DFT results

Compound; Case; Functional; Remark; Result
N diffusion along the coincidence interface of Ru(0001) with TiN(001); coincidence-site match of 16:11 surface cells, θ = 4.3°, TiN strain 3.1%, -0.2%; RPBE; "the same calculation in r2SCAN missed its lab check; an idealized interface"; "total activation energy for diffusion along [2-1-10] 1.29 eV; total activation energy for diffusion along [01-10] 1.29 eV; activation energy in the easiest direction minus the bulk value 0.42 eV; Qgb,min − Q_bulk + E_seg -0.81 eV"
Al diffusion along the Σ13 symmetric tilt grain boundary of bcc Mo with boundary plane (431) and tilt axis [-111]; -; RPBE; the same calculation in r2SCAN missed its lab check; "total activation energy for diffusion along [-111] 2.35 eV; total activation energy for diffusion along [2-57] 2.66 eV; activation energy in the easiest direction minus the bulk value -1.63 eV; Qgb,min − Q_bulk + E_seg -1.74 eV"